r2SCAN+rVV10 gives MoO2Cl2 adsorbed on a full inhibitor layer of HCOOH (bound by HCOOH → CHO2* + ½ H2; 7.2 per nm²) on bare Mo(110) (1.54 nm² cell) (remark: the adsorbed precursor is ionized, so this holds only at about one per cell) a shortest distance from the molecule's Mo to an inhibitor's H of 3.06 Å, a height of the precursor's Mo above the undisturbed layer's top heavy atom of 3.0 Å and a net Bader charge of the adsorbed molecule of -0.42 e. r2SCAN+rVV10 gives MoO2Cl2 adsorbed on a full inhibitor layer of benzoic acid (bound by PhCOOH + NH2* → C7H5O2* + NH3; 4.3 per nm²), less one molecule per cell, on amorphous Si3N4 with 4.3 NH2 and 4.3 NH per nm² (1.16 nm² cell) (remark: one patch of a glass that a learned potential made; the slab has a lower form) a shortest distance from the molecule's Mo to an inhibitor's H of 2.98 Å, a height of the precursor's Mo above the undisturbed layer's top heavy atom of -0.5 Å and a net Bader charge of the adsorbed molecule of -0.04 e.